r2SCAN+rVV10 predicts that tetragonal zircon BiVO4 (space group I41/amd) has an E_f of -2.15 eV/atom. r2SCAN+rVV10 predicts that tetragonal BaCaAs (space group I4/mmm, #139) has an E_f of -1.18 eV/atom. r2SCAN, for the best-conducting or the mean polarisation gives LiLu2Ir (space group Fm-3m) (remark: above a zero of ε1 at 1.89 eV that is too damped to count) an energy of the lowest-lying plasmon mode for the most conducting or the mean polarization of 11.80 eV. DD-r2SCANH with spin-orbit coupling gives gamma′-GaSe an offset of the lowest direct gap above the band gap computed with DD-r²SCANH of 0.00 eV. r2SCAN+rVV10 predicts that orthorhombic BeICl (space group Cmmm, #65) has a mean atomic volume of 27.6 A^3/atom. r2SCAN+rVV10 gives rhombohedral Tl4HSCl3 (space group R3m, #160) a mean atomic volume of 26.1 A^3/atom. anisotropic Eliashberg theory in r2SCAN gives trigonal Ni2In3 (space group P-3m1, #164) a r2SCAN superconducting critical temperature from the anisotropic Eliashberg equations of 0.0 K. r2SCAN gives tetragonal Mg3Rh4As (space group P4/mmm, #123) a mass density of 8.03 g/cm³, a cohesive energy of 4.29 eV/atom and an electronic DOS g(EF) of 0.226 per eV per atom. a relaxation time of 10 fs in r2SCAN with spin-orbit coupling gives SnS2 (space group P63/mmc) (temperature: 600, doping: 20) an n-type PF_max (600 K, τ = 10 fs) of 33.2 μW/(cm K²) and a maximum p-type power factor at 600 K (τ = 10 fs) of 103.0 μW/(cm K²). r2SCAN gives trigonal SrLa4Ti4O15 (space group P-3c1, #165) an ε_inf of 5.52, a lowest zone-center optical phonon frequency of 46 cm-1, a frequency of the highest optical mode at the Γ point (LO–TO splitting included) of 784 cm-1 and an average polar-mode frequency ⟨ω⟩ of 122 cm-1. r2SCAN gives Sr3CrN3 (space group P63/m) an E_f of -0.98 eV/atom. an independent-particle absorption spectrum (r2SCAN, shifted to HSE06's gap) predicts that trigonal Cs2TeO3 (space group P-3, #147) has an IPA optical dielectric constant of 2.98, a Vd of 30.8, a spread of the absorption onset energy E_onset between polarisations of 0.15 eV, a linear absorption coefficient at a wavelength of 240 nm of 28.42 per μm and a calculated energy of the absorption threshold above the fundamental gap of 0.12 eV.